Simulation summary

compound	system	functional	entropy change from the isolated reactants at 298 K and 1 bar [J/(mol K)]	r_Ir–B (extra reactant–reactant bond) [Å]	order of the additional iridium-boron bond between the two reacting species from Mayer analysis	Hirshfeld group charge Q of the atoms originating from the first reactant [e]
reactant complex (RC) for the ligand-exchange reaction IrCl(CO)3 + BH3 → IrH(CO)3 + BH2Cl in the gas phase	singlet spin state	ωB97X-D3(BJ)	-131.8	2.44	0.40	0.30